In2Ga4Te3SSe2 in Cm by r2SCAN+D3(BJ) → hole mass (harmonic mean over directions) 0.770 m_e, energy of mixing from InGa2Te2Se and InGa2S2Se in the Cm structure 17.44 meV/atom
Na2KCsTeSe in #6 by DFT (PBEsol) → hole mass (harmonic mean over directions) 1.050 m_e, energy of mixing from CsKNa2Te2 and CsKNa2Se2 in the P21/m structure 8.568 meV/atom
In3Al2GaP3Sb3 in #25 by LAK → hole mass (harmonic mean over directions) 0.248 m_e
Al3Gd2LaF18 in #71 by HISS (remark: doubtful) → hole mass (harmonic mean over directions) 6.100 m_e
Ti2Ga2O7 in #14 by WC → hole mass (harmonic mean over directions) 1.666 m_e
SrBa2STeSe in #6 by DFT (PBEsol) → hole mass (harmonic mean over directions) 0.430 m_e, shear modulus (Hill average) 23.31 GPa, Young's modulus (Hill average) 58.58 GPa, highest zone-centre vibration of the computed cell 211.4 cm⁻¹, energy of mixing from Ba3STeSe and Sr3STeSe in the P2/m structure 8.004 meV/atom, Poisson's ratio (Hill average) 0.256
AlGaMgSeS2Te in #1 by PBEsol+D3(BJ) (remark: doubtful) → hole mass (harmonic mean over directions) 0.420 m_e
Tl5Br4I in I4/mmm by DFT (r2SCAN) → hole mass (harmonic mean over directions) 0.395 m_e
Ba2PoMnO6 in #225 by r2SCAN+rVV10 (remark: not the ground state) → hole mass (harmonic mean over directions) 0.158 m_e, largest spin moment on one atom 2.734 μB
Rh3Lu3LiNa2Sb3 in #44 by TASK → hole mass (harmonic mean over directions) 0.139 m_e
K2LaBiSe4 in P2/m by DFT (PBEsol) (remark: doubtful) → hole mass (harmonic mean over directions) 0.853 m_e
Cd4SeSTe2 in #82 by DFT-LDA → hole mass (harmonic mean over directions) 0.117 m_e
SrAl2S4 (strontium thioaluminate) in #97 by HSE12 → hole mass (harmonic mean over directions) 1.271 m_e
In2Te5 (diindium pentatelluride) in #12 by DFT-LDA → hole mass (harmonic mean over directions) 0.560 m_e
Cd4Mg2TeSe5 in #1 by DFT (r2SCAN) → hole mass (harmonic mean over directions) 0.389 m_e, energy of mixing from MgCd2Te3 and MgCd2Se3 in the Cc structure 12.03 meV/atom
MoSSe in #160, isolated sheet, 2-layer-thick film by optB88-vdW → hole mass (harmonic mean over directions) 0.800 m_e
Ba8SiGeBr8 in P-1 by DFT (r2SCAN) (remark: doubtful) → hole mass (harmonic mean over directions) 0.992 m_e
AgZnMgF5 in #36 by DFT (r2SCAN) (remark: doubtful) → hole mass (harmonic mean over directions) 4.175 m_e
Sr2SbBr in #141 by DFT (r2SCAN) → hole mass (harmonic mean over directions) 0.472 m_e
HfIn2Cl2Br4 in #12 by DFT (r2SCAN) → hole mass (harmonic mean over directions) 0.759 m_e
MnS6F2 in #12 by r2SCAN+D3(BJ) (remark: not the ground state; doubtful) → hole mass (harmonic mean over directions) 3.187 m_e
ZrBi3Na3S8 in #166 by DFT (r2SCAN) (remark: doubtful) → hole mass (harmonic mean over directions) 0.517 m_e
Cu2GeO3 in #9 by r2SCAN+D3(BJ) (remark: doubtful) → hole mass (harmonic mean over directions) 3.569 m_e
Li2TaO3 in C2/m by TASK → hole mass (harmonic mean over directions) 1.752 m_e
IrGeSe in #4 by rev-vdW-DF2 (remark: doubtful) → hole mass (harmonic mean over directions) 0.691 m_e
ordered WTe1.25S0.75 in #8 by r2SCAN+rVV10 → hole mass (harmonic mean over directions) 1.464 m_e, shear modulus (Hill average) 31.98 GPa, Young's modulus (Hill average) 77.22 GPa, energy of mixing from WS2 and WTe2 in the P63/mmc structure 34.65 meV/atom, Poisson's ratio (Hill average) 0.207
HfSeHBr in #160, isolated sheet, 1L nanosheet by BEEF-vdW → hole mass (harmonic mean over directions) 0.561 m_e
SrCa4O5 in C2/m by r2SCAN+D3(BJ)-ATM → hole mass (harmonic mean over directions) 0.885 m_e
SnZnGeO5 in #15 by LAK (remark: doubtful) → hole mass (harmonic mean over directions) 1.606 m_e
Mo3Se2S2Te2 in #8 by r2SCAN+rVV10 → hole mass (harmonic mean over directions) 0.995 m_e, shear modulus (Hill average) 33.25 GPa, Young's modulus (Hill average) 80.97 GPa, energy of mixing from Mo3S4Te2 and Mo3Se4Te2 in the Cm structure 7.316 meV/atom, Poisson's ratio (Hill average) 0.217
Ag4Sr4TeS3Br4 in #107 by BEEF-vdW → hole mass (harmonic mean over directions) 0.738 m_e
Co2Cs4SeS3F2 in #8 by DFT (PBEsol) (remark: doubtful) → hole mass (harmonic mean over directions) 2.303 m_e